Simulation summary

formula  symmetry  system  functional  magnetic moment per atom [μB/atom]
rhombohedral Zr₂VIn₃  R3̄m, no. 166  -  PBEsol  0.1
D019 WCo₃  P6₃/mmc, no. 194  biaxially strained by +1.5% in the (101̄0) plane  PBEsol  0.2
cubic CoMn  Pm3̄m, no. 221  -  r2SCAN+SOC  2.0
Fe2NiPb  F-43m  -  r2SCAN-L  1.4
monoclinic MnRe₂FeB₄  Pm, no. 6  -  PBEsol  0.4
orthorhombic Ta₂Fe₂Ir₃Rh  Fmmm, no. 69  -  LDA  0.3
cubic Mn₃Pd  Pm3̄m, no. 221  -  optB86b-vdW  0.4
trigonal Ni₈LiCu₃  P3̄m1, no. 164  -  r2SCAN+rVV10  0.4